Calculations on Zn on Ru's site in amorphous Ru46W28N26 (mean over sites) with RPBE on r2SCAN geometries (remark: not checked against measurements; a learned potential made the glass; only 2 sites gave a value; sites were chosen for an easy hop of the host's atom) yield a binding energy to a neighbouring Ru vacancy (positive if they attract) of 0.32 eV.